Simulation summary

We ran vdW-DF-cx on ReRh2 [Cmcm] (at 7.5 GPa) and found that its calculated band gap is 0.00 eV. We ran LDA on CaZnCN [P4/nmm, no. 129] and found that its calculated band gap is 0.00 eV. When La2W4Pb2SiGeC2 [I4mm, no. 107] is calculated with HISS, the calculated band gap is 0.00 eV. When ScPt2Pd [P4/mmm] is calculated with HSE06, the calculated band gap is 0.00 eV. We ran r2SCAN+SOC on α-Pt2Si and found that its calculated band gap is 0.00 eV. We ran HSE06 on Pd2AuZn3 [P4/mmm, no. 123] (P = 2.5 GPa) and found that its calculated band gap is 0.00 eV. When NOClF4 [I4cm, no. 108] (P = 3 GPa) is calculated with r2SCAN+D4, the calculated band gap is 2.55 eV. When Cu4ZrS4 [I-42m] (-1.6% biaxial strain in the (110) plane) is calculated with HSE06, the calculated band gap is 2.72 eV.